Task: estimate the DFT (PBEsol) result for a Cl-on-F substitution (next to 2 Co) in weberite-type AlCoAg2F7 (on 1 of 28 sublattice sites) (remark: doubtful: two programs disagree under PBEsol).
Answer: substitution energy 1.38 eV

Task: estimate the PET-OMat-S (machine-learned potential) result for a Cu-on-Ge substitution in Al4Ga3Ba2Ge (P-4m2, No. 115) (on 1 of 4 sublattice sites).
Answer: substitution energy 0.12 eV

Task: estimate the hybrid DFT (HSE06) result for a Ni-on-Pd substitution (12-fold site) in AgPd5Si (P4/mmm, No. 123) (on 1 of 20 sublattice sites).
Answer: substitution energy 1.10 eV

Task: estimate the AM05 result for a Hf-on-Zr substitution (11-fold site) in SnZr2 (P6_3/mmc, No. 194) (on 1 of 24 sublattice sites) (remark: doubtful: it includes the strain energy of another functional's geometry).
Answer: substitution energy 0.27 eV

Q: What does DFT-LDA give for an Au-on-Hg substitution in ordered Cd0.75Hg0.25Se (Pmn2_1, No. 31) (on 1 of 4 sublattice sites) (remark: doubtful: it includes the strain energy of another functional's geometry)?
A: The substitution energy is 1.82 eV.

Task: estimate the DFT (r2SCAN) result for an As-on-Se substitution (site 2 of 4) in TlSbSe2 (P1, No. 1) (on 1 of 24 sublattice sites).
Answer: substitution energy 1.58 eV

Q: What does rVV10 give for Rh substituting for Ga (site 1 of 2) in GaSe (P-6m2) (1 in 16) (remark: doubtful)?
A: The substitution energy is 1.70 eV.

Q: What does DFT (r2SCAN) give for a Cu-on-Ge substitution (site 3 of 3) in CaGe2O5 (P-1, No. 2) (on 1 of 8 sublattice sites)?
A: The substitution energy is 5.94 eV.

Task: estimate the DFT (PBEsol) result for a Mn-on-Ti substitution in ordered TiTa0.5Nb0.5Co6 (P4/mmm, No. 123) (on 1 of 4 sublattice sites).
Answer: substitution energy 1.44 eV

Q: What does rev-vdW-DF2 give for Mg substituting for Bi (site 1 of 2) in GeBi4Te7 (P-3m1) (1 in 12)?
A: The substitution energy is -0.57 eV.

Task: estimate the AM05 result for a Bi-on-Te substitution (6-fold site) in La2Te3MoO12 (Pnma, No. 62) (on 1 of 12 sublattice sites) (remark: doubtful: it includes the strain energy of another functional's geometry).
Answer: substitution energy 1.33 eV

Task: estimate the hybrid DFT (HSE06) result for a Co-on-Al substitution in AlGaMg3N4 (Cc, No. 9) (on 1 of 4 sublattice sites).
Answer: substitution energy 3.40 eV